Within WC, antiperovskite Sr3SnO (space group Pm-3m) (+3% shear deformation between [110] and [001]) is found to have an energy relative to the unstrained structure of 3.028 meV per atom and a τ of 1.228 GPa.
Within r²SCAN, PbHg3TeSe3 (space group Cm) is found to have a reciprocal of the direction-averaged inverse hole effective mass of 0.495 m0.
NbTi2Si2C5 (space group P3m1) was studied in GGA-PBEsol (remark: without LO-TO splitting), where its highest optical phonon frequency at Γ equals 768 cm⁻¹.
Within MGGAC, ordered Ca3Al0.5Ga0.5O (space group Fm-3m) is found to have a N(E) within ~0.2 eV of EF of 0.642 states/eV per atom.
Within GGA-PBEsol, GaBPAs (space group R3m) is found to have an atomic volume of 17 Å^3/atom.
ordered Ba0.25Ca0.75MgBiH (space group I4mm) was studied in vdW-DF2 (remark: doubtful: it includes the strain energy of another functional's geometry), where its E_f equals -0.6 eV per atom.
Within GGA-PBEsol, As2S2Te (space group I4/mmm) (keeping the Sb2S2Te lattice) is found to have a N(E) within ~0.2 eV of EF of 0.415 states/eV per atom.
Zr3VIn2C2 (space group P3m1) was studied in r²SCAN+rVV10, where its N(E) within ~0.2 eV of EF equals 0.381 states/eV per atom.
Bi3O4Cl (space group P4/mmm) was studied in HSE, where its E_f equals -1.2 eV per atom.
In3AlAs2Sb2 (space group Pmm2) was studied in LDA, where its E_f equals -0.2 eV per atom.
Pt2CuAl4 (space group C2/m) was studied in rev-vdW-DF2, where its N(E) within ~0.2 eV of EF equals 0.307 states/eV per atom.
Within GGA-PBEsol, Fe5Pt4Pd (space group Pmmm) is found to have a N(E) within ~0.2 eV of EF of 0.641 states/eV per atom, a spin polarization ratio near the Fermi energy of -39.76 % and a largest local magnetic moment (spin contribution) of 2.873 μB.